Calculated properties

| formula | space group | theory | remark | bulk modulus [GPa] |
|---|---|---|---|---|
| NbPtSSe₃ | P3m1 | rVV10 | - | 43 |
| ScIn₃C₃ | P6₃/mmc | PET-OMat-S (machine-learned potential) | - | 106 |
| PdAg2Zn2 | R-3m | PET-OMat-S (machine-learned potential) | - | 101 |
| SrCaCd₂O₄ | I4/mmm | PET-OMat-S (machine-learned potential) | - | 87 |
| TiCuB | P-3m1 | MACE-MPA-0 (machine-learned potential) | - | 142 |
| Na₂TlSbO₄ | I-42m | SevenNet-l3i5 (machine-learned potential) | doubtful: the cell is unstable against strain in DFT | 33 |
| Ga₂Al₄AsBi₅ | P3m1 | PET-OMAD-S (machine-learned potential) | - | 44 |
| AgGe2P3 | Imm2 | DFT-LDA | - | 83 |
| Pb₂HfNbO₆ | Fm-3m | SevenNet-l3i5 (machine-learned potential) | - | 162 |
| IrNiZn₆ | Pmm2 | GGA-PBEsol | - | 147 |
| Na₉NTe₃ | Pm-3m | PET-MAD-S 1.6 (machine-learned potential) | - | 23 |
| In₇GaAs₅Sb₃ | R3m | PET-MAD-S 1.6 (machine-learned potential) | - | 51 |